Simulation summary

r2SCAN meta-GGA gives Fe3Ni3Pt2 (space group Pmmm) a spontaneous magnetization of 1.45 T and a spin polarisation P(E<sub>F</sub>) of -44 %.

r2SCAN meta-GGA gives CrNi9Al2 (space group P4/mmm) a spontaneous magnetization of 0.022 T and a spin polarisation P(E<sub>F</sub>) of 81 %.

r2SCAN meta-GGA predicts that intermetallic Ba<sub>2</sub>MgZn<sub>4</sub>Al<sub>3</sub> (space group P-4m2) has a spontaneous magnetization of 0.024 T and a spin polarisation P(E<sub>F</sub>) of 5 %.

r2SCAN meta-GGA predicts that intermetallic Mn<sub>3</sub>Pd<sub>3</sub>Pt<sub>2</sub> (space group Cmmm) has a spontaneous magnetization of 0.41 T and a spin polarisation P(E<sub>F</sub>) of -16 %.